Simulation summary

TbRhIn in P-62m, #189 / r2SCAN / absorption cross section per unit volume of a small sphere in water from 400 to 700 nm 16 μm²/μm³ / absorption cross section per unit volume of a small sphere in water from 700 to 1350 nm 6.4 μm²/μm³
Y2Ni6B in Fm-3m, #225 / r2SCAN / absorption cross section per unit volume of a small sphere in water from 400 to 700 nm 14 μm²/μm³ / absorption cross section per unit volume of a small sphere in water from 700 to 1350 nm 4.5 μm²/μm³
Sr2Au5Ge in I4mm, #107 / r2SCAN / absorption cross section per unit volume of a small sphere in water from 400 to 700 nm 24 μm²/μm³ / absorption cross section per unit volume of a small sphere in water from 700 to 1350 nm 5.8 μm²/μm³
Pd4Cu2Ag3 in C2/m, #12 / r2SCAN / absorption cross section per unit volume of a small sphere in water from 400 to 700 nm 21 μm²/μm³ / absorption cross section per unit volume of a small sphere in water from 700 to 1350 nm 5.0 μm²/μm³
Sc2MgPd4Al in P4/mmm, #123 / r2SCAN / absorption cross section per unit volume of a small sphere in water from 400 to 700 nm 30 μm²/μm³ / absorption cross section per unit volume of a small sphere in water from 700 to 1350 nm 4.4 μm²/μm³
La2Rh4AuGe3 in P-4m2, #115 / r2SCAN / absorption cross section per unit volume of a small sphere in water from 400 to 700 nm 17 μm²/μm³ / absorption cross section per unit volume of a small sphere in water from 700 to 1350 nm 5.7 μm²/μm³
IrAgGa4 in Cmmm / r2SCAN / absorption cross section per unit volume of a small sphere in water from 400 to 700 nm 15 μm²/μm³ / absorption cross section per unit volume of a small sphere in water from 700 to 1350 nm 5.8 μm²/μm³
Y3Ga2Ge3 in I4cm, #108 / r2SCAN / absorption cross section per unit volume of a small sphere in water from 400 to 700 nm 13 μm²/μm³ / absorption cross section per unit volume of a small sphere in water from 700 to 1350 nm 4.4 μm²/μm³
Ag3Au2Zn in Cmmm / r2SCAN / absorption cross section per unit volume of a small sphere in water from 400 to 700 nm 30 μm²/μm³ / absorption cross section per unit volume of a small sphere in water from 700 to 1350 nm 1.0 μm²/μm³
Fe2Ni5Al in I4/mmm / r2SCAN / absorption cross section per unit volume of a small sphere in water from 400 to 700 nm 15 μm²/μm³ / absorption cross section per unit volume of a small sphere in water from 700 to 1350 nm 4.3 μm²/μm³
RbLiTlSe2 in C2/m / r2SCAN+rVV10 / absorption cross section per unit volume of a small sphere in water from 400 to 700 nm 9.5 μm²/μm³ / absorption cross section per unit volume of a small sphere in water from 700 to 1350 nm 13 μm²/μm³
ZnGa2Sn in Cmcm / r2SCAN / absorption cross section per unit volume of a small sphere in water from 400 to 700 nm 3.5 μm²/μm³ / absorption cross section per unit volume of a small sphere in water from 700 to 1350 nm 1.2 μm²/μm³
ordered SnTe0.5Se0.5 in R-3m, #166 / r2SCAN+rVV10 / absorption cross section per unit volume of a small sphere in water from 400 to 700 nm 8.4 μm²/μm³ / absorption cross section per unit volume of a small sphere in water from 700 to 1350 nm 1.7 μm²/μm³
Ca2Pd2Pt2As3 in I-4m2, #119 / r2SCAN / absorption cross section per unit volume of a small sphere in water from 400 to 700 nm 20 μm²/μm³ / absorption cross section per unit volume of a small sphere in water from 700 to 1350 nm 7.3 μm²/μm³
CaInAl in Pnma / r2SCAN / absorption cross section per unit volume of a small sphere in water from 400 to 700 nm 11 μm²/μm³ / absorption cross section per unit volume of a small sphere in water from 700 to 1350 nm 4.5 μm²/μm³
Ca2AuAs2 in C2/m, #12 / r2SCAN / absorption cross section per unit volume of a small sphere in water from 400 to 700 nm 11 μm²/μm³ / absorption cross section per unit volume of a small sphere in water from 700 to 1350 nm 2.5 μm²/μm³
Mg4SnSb in P4/mmm / r2SCAN / absorption cross section per unit volume of a small sphere in water from 400 to 700 nm 6.6 μm²/μm³ / absorption cross section per unit volume of a small sphere in water from 700 to 1350 nm 16 μm²/μm³
TiTaB4 in I-4m2 / r2SCAN / absorption cross section per unit volume of a small sphere in water from 400 to 700 nm 20 μm²/μm³ / absorption cross section per unit volume of a small sphere in water from 700 to 1350 nm 3.9 μm²/μm³
Tl2SnTe5 in I4/mcm, #140 / r2SCAN+rVV10 / absorption cross section per unit volume of a small sphere in water from 400 to 700 nm 11 μm²/μm³ / absorption cross section per unit volume of a small sphere in water from 700 to 1350 nm 3.3 μm²/μm³
MgPdCuIn in F-43m, #216 / r2SCAN / absorption cross section per unit volume of a small sphere in water from 400 to 700 nm 27 μm²/μm³ / absorption cross section per unit volume of a small sphere in water from 700 to 1350 nm 1.1 μm²/μm³
Ag2Au3Al2 in C2/m / r2SCAN / absorption cross section per unit volume of a small sphere in water from 400 to 700 nm 15 μm²/μm³ / absorption cross section per unit volume of a small sphere in water from 700 to 1350 nm 4.6 μm²/μm³
Y2Pd3ZnSn4 in P-4m2, #115 / r2SCAN / absorption cross section per unit volume of a small sphere in water from 400 to 700 nm 17 μm²/μm³ / absorption cross section per unit volume of a small sphere in water from 700 to 1350 nm 7.4 μm²/μm³
Ho2Pd2Pb in P4/mbm, #127 / r2SCAN / absorption cross section per unit volume of a small sphere in water from 400 to 700 nm 16 μm²/μm³ / absorption cross section per unit volume of a small sphere in water from 700 to 1350 nm 5.9 μm²/μm³
Sc4Pd2AuIn in R-3m, #166 / r2SCAN / absorption cross section per unit volume of a small sphere in water from 400 to 700 nm 23 μm²/μm³ / absorption cross section per unit volume of a small sphere in water from 700 to 1350 nm 10 μm²/μm³